Calculated properties

| crystal | space group | case | method | hole conductivity effective mass (HSE06 bands) [m₀] |
|---|---|---|---|---|
| Li2Al2Te3Se | C2 | carriers: holes | a thermal average over PBEsol's bands (fitted to HSE06's, with spin-orbit coupling) | 0.714 |